Calculated properties

AlGd<sub>2</sub>Rh<sub>3</sub> (R-3m), at 5 GPa
functional: rVV10+U
DOS within ~0.2 eV of E<sub>F</sub>: 0.459 states/eV per atom
spin polarisation near the Fermi level: 12.88 %
max. atomic spin moment m<sub>s</sub>: 7.132 Bohr magnetons

CuInSe<sub>2</sub> (R-3m)
functional: mBEEF
DOS within ~0.2 eV of E<sub>F</sub>: 0.456 states/eV per atom
mean magnitude of the group velocity on the Fermi surface: 4.328 10⁵ m/s

AlFeNiTi (F-43m)
functional: GGA-PBEsol
DOS within ~0.2 eV of E<sub>F</sub>: 0.825 states/eV per atom
mean magnitude of the group velocity on the Fermi surface: 2.723 10⁵ m/s
spin polarisation near the Fermi level: 0.30 %
shear modulus (VRH average): 69.42 GPa
E<sub>Hill</sub>: 185.5 GPa
elastic modulus C<sub>11</sub>: 231.5 GPa

NiTa<sub>7</sub> (Pm-3)
functional: HSE
DOS within ~0.2 eV of E<sub>F</sub>: 0.780 states/eV per atom

AgAu<sub>5</sub>Sb (P4/mmm), -1.5% biaxial strain in the (100) plane
functional: SCAN+rVV10
DOS within ~0.2 eV of E<sub>F</sub>: 0.401 states/eV per atom
E<sub>strain</sub>: 2.629 meV/atom
average in-plane stress (tensile positive): -1.283 GPa

Co<sub>2</sub>Ni<sub>3</sub>W<sub>2</sub> (Cmmm)
functional: r2SCAN+rVV10
DOS within ~0.2 eV of E<sub>F</sub>: 0.660 states/eV per atom
spin polarisation near the Fermi level: -21.24 %
max. atomic spin moment m<sub>s</sub>: 2.002 Bohr magnetons

CdMgPt<sub>3</sub>Si (R3m)
functional: GGA-PBEsol
DOS within ~0.2 eV of E<sub>F</sub>: 0.211 states/eV per atom

Mo<sub>4</sub>Ti<sub>3</sub> (I4/mmm), on the lattice of V3Mo4
functional: r²SCAN
DOS within ~0.2 eV of E<sub>F</sub>: 1.210 states/eV per atom

Zr4N (Cmce)
functional: r²SCAN
DOS within ~0.2 eV of E<sub>F</sub>: 0.661 states/eV per atom

Al<sub>3</sub>N<sub>2</sub>P<sub>2</sub>Sb (P3m1)
functional: rSCAN
DOS within ~0.2 eV of E<sub>F</sub>: 0.178 states/eV per atom

PtS<sub>6</sub>V<sub>2</sub> (C2/m), at 3 GPa
functional: HSE12s
DOS within ~0.2 eV of E<sub>F</sub>: 0.128 states/eV per atom

Pt<sub>7</sub>Ru<sub>2</sub> (P-31m)
functional: r2SCAN+rVV10
DOS within ~0.2 eV of E<sub>F</sub>: 1.400 states/eV per atom

BFeY (P4/nmm), at 8 GPa
functional: GGA-PBEsol
DOS within ~0.2 eV of E<sub>F</sub>: 0.979 states/eV per atom
spin polarisation near the Fermi level: -6.72 %
max. atomic spin moment m<sub>s</sub>: 0.371 Bohr magnetons
magnetocrystalline anisotropy energy E<sub>MCA</sub> (positive favors an easy axis): 0.002 meV/atom
uniaxial magnetocrystalline anisotropy constant K<sub>u</sub> (positive for easy axis): 0.020 MJ/m³
m<sub>L</sub> (most magnetic element): 0.011 Bohr magnetons

CoNbTa<sub>2</sub>Zr<sub>2</sub> (C2/m)
functional: HSE
DOS within ~0.2 eV of E<sub>F</sub>: 0.353 states/eV per atom

CuF<sub>6</sub>Sb (R-3)
functional: MS0
DOS within ~0.2 eV of E<sub>F</sub>: 0.367 states/eV per atom
max. atomic spin moment m<sub>s</sub>: 0.171 Bohr magnetons

FeIrNbNi (Pmmm), -4.5% biaxial strain in the (001) plane
functional: SCAN+rVV10
DOS within ~0.2 eV of E<sub>F</sub>: 0.457 states/eV per atom
mean magnitude of the group velocity on the Fermi surface: 4.588 10⁵ m/s
spin polarisation near the Fermi level: -46.50 %
max. atomic spin moment m<sub>s</sub>: 1.945 Bohr magnetons

Al<sub>5</sub>AuMoW (Pmm2)
functional: r2SCAN+D3(BJ)+SOC
DOS within ~0.2 eV of E<sub>F</sub>: 0.167 states/eV per atom

InSb<sub>2</sub>Sn (P4/mmm), -3% biaxial strain in the (001) plane
functional: PBEsol+D3(BJ)-ATM+SOC
remark: doubtful: the k-mesh, or the interpolation on it, may be too coarse
DOS within ~0.2 eV of E<sub>F</sub>: 0.450 states/eV per atom
mean magnitude of the group velocity on the Fermi surface: 9.509 10⁵ m/s

BiTe (Fm-3m)
functional: GGA-PBEsol
DOS within ~0.2 eV of E<sub>F</sub>: 0.760 states/eV per atom
elastic modulus C<sub>11</sub>: 121.4 GPa
elastic modulus C<sub>12</sub>: 21.72 GPa
elastic modulus C<sub>44</sub>: -1.18 GPa

Pt<sub>5</sub>SbSn (P4/mmm)
functional: DFT-LDA
DOS within ~0.2 eV of E<sub>F</sub>: 0.448 states/eV per atom

ZrNbGa (I4/mmm), +3% uniaxial strain along [110]
functional: mBEEF
DOS within ~0.2 eV of E<sub>F</sub>: 0.857 states/eV per atom

Fe<sub>3</sub>Rh (Fm-3m)
functional: PBEsol+SOC
DOS within ~0.2 eV of E<sub>F</sub>: 0.654 states/eV per atom
max. atomic spin moment m<sub>s</sub>: 2.797 Bohr magnetons
maximum on-site orbital magnetic moment (absolute value): 0.063 Bohr magnetons

PtPdSi2 (P21/m), -1% biaxial strain in the (100) plane
functional: SCAN
DOS within ~0.2 eV of E<sub>F</sub>: 0.235 states/eV per atom

β-MoGe2 (I4/mmm), +3% uniaxial strain along [100], other dimensions held
functional: GGA-PBEsol
DOS within ~0.2 eV of E<sub>F</sub>: 0.246 states/eV per atom
mean magnitude of the group velocity on the Fermi surface: 3.821 10⁵ m/s
E<sub>strain</sub>: 12.84 meV/atom
longitudinal stress in uniaxial tension (+) or compression (−): 9.122 GPa

Co<sub>3</sub>Ni (P-6m2), at 8 GPa
functional: GGA-PBEsol
DOS within ~0.2 eV of E<sub>F</sub>: 0.952 states/eV per atom
mean magnitude of the group velocity on the Fermi surface: 3.049 10⁵ m/s
spin polarisation near the Fermi level: -67.22 %
max. atomic spin moment m<sub>s</sub>: 1.575 Bohr magnetons
m<sub>L</sub> (most magnetic element): 0.063 Bohr magnetons

LaGe (Cmcm)
functional: r²SCAN
DOS within ~0.2 eV of E<sub>F</sub>: 0.804 states/eV per atom
mean magnitude of the group velocity on the Fermi surface: 3.185 10⁵ m/s
shear modulus (VRH average): 40.07 GPa
E<sub>Hill</sub>: 100.1 GPa
Poisson's ratio from the Hill-averaged bulk and shear moduli: 0.249
longitudinal acoustic velocity (polycrystalline average): 4.305 km s⁻¹

Fe (Fm-3m), +1.5% uniaxial strain along [111]
functional: GW (G0W0 from PBE)
remark: doubtful: the k-mesh, or the interpolation on it, may be too coarse
DOS within ~0.2 eV of E<sub>F</sub>: 1.607 states/eV per atom

CaAl2 (R-3m)
functional: HSE
DOS within ~0.2 eV of E<sub>F</sub>: 0.277 states/eV per atom
mean magnitude of the group velocity on the Fermi surface: 9.902 10⁵ m/s

Ag<sub>6</sub>Pd (R-3m), at 10 GPa
functional: GGA-PBEsol
DOS within ~0.2 eV of E<sub>F</sub>: 0.263 states/eV per atom

CuMoF6 (R-3)
functional: GGA-PBEsol
DOS within ~0.2 eV of E<sub>F</sub>: 0.742 states/eV per atom
spin polarisation near the Fermi level: 100 %
max. atomic spin moment m<sub>s</sub>: 1.131 Bohr magnetons

fluorite-type PtSn<sub>2</sub>, +1.5% biaxial strain in the (111) plane, other dimensions held
functional: HSE
DOS within ~0.2 eV of E<sub>F</sub>: 0.283 states/eV per atom
mean magnitude of the group velocity on the Fermi surface: 10.56 10⁵ m/s
E<sub>strain</sub>: 7.432 meV/atom
average in-plane stress (tensile positive): 3.411 GPa

GaPd<sub>3</sub> (P6<sub>3</sub>/mmc)
functional: GGA-PBEsol
DOS within ~0.2 eV of E<sub>F</sub>: 0.887 states/eV per atom